First-principles data

| compound | symmetry | system | theory | remark | result |
|---|---|---|---|---|---|
| luzonite Ga0.75Al0.25As | P-43m, no. 215 | Be_Al, chemically ordered alloy, elemental reservoirs (Δμi = 0 for all species) | r2SCAN with HSE06 band edges | not checked against measurements | formation energy with the Fermi level at midgap 0.64 eV; defect charge state q (EF at midgap) -1 e |
| ferroelectric LiNbO3 | R3c, no. 161 | Cd_Li, μi = μi(pure element) for every species | HSE06 | not checked against measurements | formation energy with the Fermi level at midgap 1.90 eV; defect charge state q (EF at midgap) 1 e; formation energy E_f of the defect with charge +1 for a Fermi level at the top of the valence band -0.66 eV; formation energy E_f of the defect with charge 0 for a Fermi level at the top of the valence band 4.01 eV |
| ordered GeSe0.75S0.25 | P-1, no. 2 | Bi_S, chemically ordered alloy, elemental reservoirs (Δμi = 0 for all species) | r2SCAN+rVV10 with HSE06 band edges | not checked against measurements | formation energy with the Fermi level at midgap 1.79 eV; defect charge state q (EF at midgap) -1 e |
| cubic BP | - | Ba_B, μi = μi(pure element) for every species | HSE06 | not checked against measurements | formation energy with the Fermi level at midgap 9.22 eV; defect charge state q (EF at midgap) 0.00 e; formation energy E_f of the defect with charge 0 for a Fermi level at the top of the valence band 9.22 eV; formation energy E_f of the defect with charge -1 for a Fermi level at the top of the valence band 10.36 eV |
| zircon (ZrSiO4) | - | Pb_Si, μi = μi(pure element) for every species | r2SCAN with HSE06 band edges | not converged with the cell's size; not checked against measurements | formation energy with the Fermi level at midgap 9.46 eV; defect charge state q (EF at midgap) 0.00 e |
| Mg3CdTe4 | P-43m | C on Cd's site, an ordered alloy, with the pure elements as reservoirs | rev-vdW-DF2 with HSE06 band edges | not checked against measurements | formation energy with the Fermi level at midgap 5.49 eV; defect charge state q (EF at midgap) 0.00 e |
| α-GeSe | Pnma | Pt on Ge's site, with the pure elements as reservoirs | r2SCAN+rVV10 with HSE06 band edges | not checked against measurements | formation energy with the Fermi level at midgap 0.83 eV; defect charge state q (EF at midgap) 0.00 e |